Computed values

Formula & Symmetry & Case & Functional & Remark & Result \\
\hline
CsBrF & I4/mmm, tetragonal & +1.5% biaxial strain parallel to (001) & rSCAN & doubtful & harmonic mean of the directional hole effective masses 3.073 m_0 \\
MgAl₂ & Cmmm, orthorhombic & - & r2SCAN meta-GGA & - & volume 17.8 Å3/atom \\
CuGaSe2 & P63/mmc & +3% biaxial strain in the (0001) plane & MACE-MPA-0 (machine-learned potential) & - & ΔE vs. the undeformed cell 10.53 meV/atom; ⟨σ∥⟩ (tension positive) 2.252 GPa \\
Sr₂PbTiO₆ & P4/mmm, tetragonal & - & DFT-LDA & - & volume 13.3 Å3/atom \\
GaAlN₂ & Pm, monoclinic & - & DFT (PBEsol) & - & length of lattice vector a 7.455 Å; lattice parameter b 3.147 Å; unit-cell edge length c 7.457 Å; density 4.746 g/cm^3; average nearest-neighbor distance 1.908 Å; conventional unit cell angle β 93.84 deg \\
TiIrCo₂Si₄ & Pm, monoclinic & pressure: 12 GPa & SCAN & - & average DOS within approximately ±0.2 eV of the Fermi level 0.613 states/eV per atom \\
ScHS₂ & Cmc2₁, orthorhombic & - & PET-OMat-S+D3(BJ) (machine-learned potential) & without LO-TO splitting & maximum zone-center phonon frequency (no LO-TO splitting) 2474 1/cm \\
β-LiPb & - & - & r2SCAN meta-GGA & - & average DOS within approximately ±0.2 eV of the Fermi level 0.320 states/eV per atom; mean Fermi velocity ⟨vF⟩ 15.22 10⁵ m/s \\
Ta₂TiC₃ & Immm, orthorhombic & - & PET-OMAD-S (machine-learned potential) & - & volume 10.6 Å3/atom \\
ScTaO₄ & Cmc2₁, orthorhombic & pressure: 10 GPa & SevenNet-l3i5 (machine-learned potential) & - & volume 12.0 Å3/atom \\
LuRu₃C & Pm3̄m, cubic & -1.2% biaxial strain parallel to (110) & r2SCAN+SOC & - & average DOS within approximately ±0.2 eV of the Fermi level 0.582 states/eV per atom \\
B₅P₂As₂Sb & I4̄m2, tetragonal & - & PW91 & - & harmonic mean of the directional hole effective masses 0.263 m_0 \\